DFT results

rev-vdW-DF2 predicts that the band of the symmetric N-H stretch of NH2 bonded to Hf and N (one mode per cell) at the reacting site after the step O-HfCl3* + N2H4 → O-HfCl2(NHNH2)* + HCl (earlier: HfCl4 binds at O-H and loses Cl as HCl) on α-cristobalite SiO2(101) with 4.9 single silanols per nm² (1.6 nm² cell) (remark: the product may have lower forms) has a mean length of the stretching bonds of 1.025 Å.
PBEsol gives the band of the antisymmetric Hf-O stretch of O bonded to two Hf (mixed with the antisymmetric Hf-O stretch of O bonded to three Hf; one mode per cell) at the reacting site after the step O-H* + O-HfCl3* → (O)2HfCl2* + HCl (earlier: HfCl4 binds at O-H and loses Cl as HCl) on hydroxylated monoclinic HfO2(-111) with terminal and bridging OH densities of 2.3 and 2.3 nm⁻² respectively (1.3 nm² surface cell) (remark: the product may have lower forms) a mean length of the stretching bonds of 1.899 Å.
r2SCAN+rVV10 gives the band of the N-H stretch of NH bonded to two Si (2 modes per cell) on amorphous Si3N4 surface carrying 4.3 × 10¹⁴ NH2/cm² and 4.3 × 10¹⁴ NH/cm² (1.2 nm² surface cell) (remark: one small patch, and a learned potential made the glass) a mean length of the stretching bonds of 1.011 Å and a Cartesian force constant between the bond's two atoms (along the bond) of 42.3 eV/Å².
PBEsol predicts that the band of the symmetric Sn-H stretch of SnH3 bonded to Si (one mode per cell) at the reacting site after the step SnH4(g) → SnH3* + H* (at an adatom and the nearest rest atom (bare Si and bare Si)) on clean Si(111)-2×2 with adatoms (1.5 nm² surface cell) (remark: the product may have lower forms) has a mean length of the stretching bonds of 1.717 Å.
PBEsol predicts that the band of the Si-O stretch of O bonded to two Al and Si (mixed with the skeletal bend at Si bonded to two C, N and O; one mode per cell) at the reacting site after the step O-H* + SiMe2(NMe2)2 → O-SiMe2(NMe2)* + HNMe2 on hydroxylated α-Al2O3(0001) with a bridging OH density of 15.3 nm⁻² (1.4 nm² surface cell) (remark: the product may have lower forms) has a mean length of the stretching bonds of 1.652 Å.
rev-vdW-DF2 gives the band of the antisymmetric Mo-O stretch of O bonded to Mo (mixed with the bend of OH bonded to Ge; one mode per cell) at the reacting site after the step O-H* + MoO2Cl2 → O-MoO2Cl* + HCl on fully passivated Ge(100)-2×1 with one OH on each dimer atom along one side of the row and one H on each along the other (1.3 nm² surface cell) (remark: the product may have lower forms) a mean length of the stretching bonds of 1.714 Å.